First-principles data

| Crystal | Space group | Case | Functional | Remark | Result |
|---|---|---|---|---|---|
| CoPrGe | P4/nmm, no. 129 | (100) facet, film thickness 4.1 Å | PBEsol+SOC | - | mean density of states in a window of roughly ±0.2 eV centred on EF 2.635 states/eV per atom; maximum spin magnetic moment on a single atom 1.958 Bohr magnetons; magnitude of the largest atomic orbital magnetic moment 1.473 Bohr magnetons |
| BaMgF4 (barium magnesium fluoride) | Cmc21, no. 36 | Cu incorporated on the Mg sublattice (Cu_{Mg}), 1/4 substitution | vdW-DF-C09 | - | net μ_spin per cell 1 Bohr magnetons; maximum spin magnetic moment on a single atom 0.691 Bohr magnetons |
| Al2Ga2Eu | I4/mmm, no. 139 | (100) facet, film thickness 6.3 Å | DFT (PBEsol) | - | maximum spin magnetic moment on a single atom 6.867 Bohr magnetons |
| Cu2Rh | P-3m1, no. 164 | Ag incorporated on the Rh sublattice (Ag_{Rh}), 1/9 substitution | HSE06 hybrid DFT | - | mean density of states in a window of roughly ±0.4 eV centred on EF 0.395 states/eV per atom |
| Mo2ZrSiC4 | P3m1, no. 156 | (11-20) facet, film thickness 8.5 Å | r2SCAN meta-GGA | - | surface energy 2.07 J/m2 |
| Hf3ZrSe12 | Cm | - | rev-vdW-DF2 | doubtful: it includes the strain energy of another functional's geometry | ΔH_mix relative to HfSe3 (P21/m) and ZrSe3 (P21/m) 0.085 meV/atom |
| NiPt3RhW | Cmcm, no. 63 | - | DFT (PBEsol) | - | ΔHf -0.17 eV/atom |
| Ru2Al3 | I4/mmm | - | r2SCAN meta-GGA | - | lattice constant a 3.076 Å; length of lattice vector c 14.28 Å; theoretical density 6.958 g/cm³; mean nearest-neighbor separation 2.541 Å; minimum interatomic distance 2.515 Å |
| Bi2SSe2 | C2/m, no. 12 | Sn incorporated on the Bi sublattice (Sn_{Bi}), 1/14 substitution | r2SCAN meta-GGA | - | lattice constant a 7.140 Å; cell length b 12.49 Å; length of lattice vector c 4.065 Å; average distance from the impurity site to the 6 nearest atoms 2.809 Å; change in average atomic volume -1.213 % |
| VTiNb2O8 | Imm2, no. 44 | (100) facet, film thickness 10.0 Å | DFT (PBEsol) | doubtful: a label or description may not fit the structure that was computed | net magnetization 0.22 μ_B/atom |
| AuY6Se5 | C2/m, no. 12 | (010) facet, film thickness 6.1 Å | r2SCAN meta-GGA | - | calculated bandgap energy 0.00 eV |
| La2STe2 | Cmc21 | (110) surface, 8.7 Å film | N12-SX | - | EA 3.36 eV |